Computed values

## Ti2TaAl (space group P4/mmm, No. 123)
WC results
volume: 16.6 Å^3/atom

## CrAu6In (space group P4/mmm, No. 123), ferromagnetic configuration
WC results
net magnetization: 0.52 μB/atom

## SrCaNb2O6 (space group Pmn21), +2.25% uniaxial strain along [010]
PBEsol+DMFT results
largest paramagnetic-state d-shell local moment at long times: 0.235 μ_B
largest instantaneous d-shell moment m_inst: 1.498 μ_B
mass enhancement factor: 1.284

## Sc2PdSi2 (space group C2/m), -1.2% uniaxial strain along [001]
r²SCAN results
maximum first-shell Pd–neighbour separation r_max: 2.523 Å
mean ε_trans: 0.293 %